With r2SCAN meta-GGA, we obtain for Mo3S4 (No. 148) a formation energy per atom of -0.8 eV atom⁻¹.
Calculations on BeAl2SiN4 (No. 7) with r2SCAN meta-GGA yield a formation energy per atom of -1.5 eV atom⁻¹.
Calculations on Pt2PbSb (No. 59) with r2SCAN meta-GGA yield a formation energy per atom of -0.4 eV atom⁻¹.
With r2SCAN meta-GGA, we obtain for AcPd2 (No. 63) a formation energy per atom of -0.8 eV atom⁻¹.
With r2SCAN meta-GGA, we obtain for Hf3Hg2B5 (No. 164) a formation energy per atom of -0.8 eV atom⁻¹.
Calculations on CaYSi2Te6 (No. 149) with r2SCAN+rVV10 yield a formation energy per atom of -0.8 eV atom⁻¹.
With r2SCAN meta-GGA, we obtain for Co2O3 (Fddd) a formation energy per atom of -1.2 eV atom⁻¹.
With r2SCAN+U+rVV10, we obtain for Co3Si4O10Cl2 (No. 12) a formation energy per atom of -2.4 eV atom⁻¹.
Calculations on KFe12Sn6 (P-31m) with r2SCAN meta-GGA yield a formation energy per atom of 0.1 eV atom⁻¹.
With r2SCAN+U, we obtain for CuZnVO4 (No. 74) a formation energy per atom of -1.8 eV atom⁻¹.
Calculations on Li4Sr4Sb3As (No. 194) with r2SCAN meta-GGA yield a formation energy per atom of -1.1 eV atom⁻¹.
Calculations on ZrIrBe (No. 189) with r2SCAN meta-GGA yield a formation energy per atom of -0.8 eV atom⁻¹.
With r2SCAN+rVV10, we obtain for SnO2 (No. 62) a formation energy per atom of -1.9 eV atom⁻¹. In the lab, SnO2 (P42/mnm) shows a formation enthalpy of -137.8 kcal/mol (crystalline oxide).
With r2SCAN meta-GGA, we obtain for CaRhPd6 (No. 194) a formation energy per atom of -0.2 eV atom⁻¹.
Calculations on Cd(OH)F (No. 19) with HSE06+D3 yield a formation energy per atom of -1.6 eV atom⁻¹.
With r2SCAN+U, we obtain for NiTi7V7O24(PO4) (P1) a formation energy per atom of -2.8 eV atom⁻¹.